## the reaction Ir(CH2CHCH2)2* + O* → Ir(CH2CHCH2)(CH2CHCH)* + OH* on Ir(100)
RPBE//rev-vdW-DF2 results
activation barrier from the separately adsorbed reactants: 0.88 eV